Crystal & Symmetry & System & Functional & Result \\
\hline
TaW2MoP4 & P3m1 & - & DFT (r2SCAN) & heat of formation -0.63 eV/atom \\
trigonal NbMo$_2$RuN$_4$ & P3m1, trigonal & - & HSE12s & N(E) within ~0.2 eV of E$_F$ 0.419 states/eV per atom \\
trigonal Mn$_3$Co$_4$Ge$_2$ & P$\bar{3}$m1, trigonal & - & PET-OMat-S (machine-learned potential) & volume 11.9 Å3/atom \\
Sr2SSe & P4/mmm & -2.25% biaxial strain in the (110) plane, other dimensions held & GLLB-SC & theoretical min. direct gap 4.449 eV \\